| Crystal | Symmetry | Case | Theory | Remark | top zone-centre optical mode [cm^-1] |
|---|---|---|---|---|---|
| tetragonal Sr2Ir4CuSb3 | P-4m2 | - | SevenNet-l3i5 (machine-learned potential) | without LO-TO splitting | 210 |
| orthorhombic BaSrGa2F10 | Imm2 | - | PET-MAD-S 1.6+D3(BJ) (machine-learned potential) | without LO-TO splitting | 641 |
| tetragonal ZrCdAl2 | P4/mmm | - | DFT (LDA) | without LO-TO splitting | 309 |
| Cu4ZnAl | C2/m | - | DFT (r2SCAN) | doubtful: it relaxed to a cell whose proportions differ from the given one's by over 8%; without LO-TO splitting | 310 |
| tetragonal UFe2Si2 | I4/mmm | - | DFT-PBEsol | without LO-TO splitting | 467 |
| inverse perovskite La3InO | - | - | DFT (r2SCAN) | without LO-TO splitting | 333 |
| monoclinic Mn16GaGe | C2/m | - | PET-OMat-S (machine-learned potential) | without LO-TO splitting | 291 |
| Mg4TiAg5 | P4/mmm | - | PET-OMat-S (machine-learned potential) | doubtful: it relaxed to a cell whose proportions differ from the given one's by over 8%; without LO-TO splitting | 227 |
| monoclinic C4H14Br2CoN2O6 | P2_1/c | constrained to the C4H14Cl2CoN2O6 lattice | PET-OMat-S (machine-learned potential) | without LO-TO splitting | 3499 |
| hexagonal close-packed Pd | - | - | MEAM (force field) | without LO-TO splitting | 191 |
| tetragonal RbCuSi2 | P4_2/mmc | - | DFT-PBEsol | doubtful: it relaxed to a cell whose proportions differ from the given one's by over 8%; without LO-TO splitting | 696 |
| orthorhombic AlZrSc5Sn | Amm2 | - | MACE-MPA-0 (machine-learned potential) | without LO-TO splitting | 229 |
| TaIrCuIn | F-43m | - | vdW-DF-C09 | without LO-TO splitting | 192 |
| monoclinic Ca2BiTaO6 | C2/m | - | DFT-PBEsol | without LO-TO splitting | 749 |
| cubic PtIr3Al4 | Im-3m | - | MACE-MPA-0 (machine-learned potential) | without LO-TO splitting | 298 |
| tetragonal SrSc2HfO6 | P4/mmm | - | MACE-MPA-0 (machine-learned potential) | without LO-TO splitting | 842 |